Nb3AsTe3 in P63/m, (10-10) surface
functional: r2SCAN
workfunction: 4.92 eV

ordered Mg0.2Zn0.8O in P3m1
functional: r2SCAN+rVV10
density ρ: 5.17 g/cc
signed distance to the hull of all other phases (positive above): 26 meV per atom
E_coh: 4.17 eV atom⁻¹